r2SCAN predicts that the Zr3GeSi(3 1 1) surface (Cmmm, #65) has a surface energy γ of 1.9 J m⁻².
r2SCAN gives EuAg4Ga (P-6m2) a maximum atomic magnetic moment μ_max of 6.88 μ_B, a saturation magnetic polarisation Js of 0.66 T, an absolute value of the spin polarization at EF of 24 % and an energy gain of the FM state over the most stable alternative spin configuration of 5 meV per magnetic atom.
HSE06 predicts that CuGa2AsSe2 (I-4m2) has a calculated smallest direct band-gap energy Eg,dir of 0.89 eV and a calculated band gap with SOC of 0.81 eV.
r2SCAN predicts that Zr5O2N (C2/c) has an elongation of the Wulff polyhedron of 1.11, a flatness of the equilibrium crystal habit of 1.01, a proportion of the equilibrium particle surface occupied by the dominant facet type of 22.8 %, an area-weighted mean surface energy from the Wulff construction of 1.81 J m⁻², a formation energy E_f of 5 nm NPs of -1.723 eV per atom and a degree of sphericity of the equilibrium crystal habit of 0.95.
r2SCAN gives Ti2La2SiO9 (P21/c, #14) a bulk modulus B of 136 GPa.
r2SCAN gives Ag2ZnSnTe4 (I-4) a cell volume per atom of 32 Å³ per atom.
DD-RSH-CAM with spin-orbit coupling gives Zn5SeS4 (I-4m2, #119) a calculated band gap of 3.6 eV.
r2SCAN predicts that the Ca-Ni-Al compound CaNi2Al (Pmma, #51) has a shear modulus G of 37 GPa and a Young's modulus E of 95 GPa.
DD-r²SCANH with spin-orbit coupling gives the sodium lanthanum sulfide NaLaS2 (I41/amd, #141) a lowest direct band-to-band transition energy minus band gap in DD-r2SCANH of 0.00 eV.
r2SCAN predicts that a (1 0 2)-oriented surface of Ta-Nb-Rh compound Ta2NbRh3 (Pmma, #51) has a work function of 4.5 eV.
r2SCAN gives the hafnium tungsten oxide Hf7WO16 (P1, #1) a net magnetization of 0.0 Bohr magnetons per atom.
r2SCAN gives a (3 1 0)-oriented surface of Fe-Co compound FeCo4 (I4/m, #87) a *H2O adsorption energy ΔE from r2SCAN of -0.55 eV, a *NH3 adsorption energy ΔE from r2SCAN of -0.91 eV and a r2SCAN adsorption energy difference (H2O minus NH3) of 0.367 eV.